DFT results

With EAM (force field), we obtain for PtAu2 (C2/m, monoclinic) (uniaxial strain ∥ [100]: +1.2%) a volume per atom of 17.3 Å³/atom.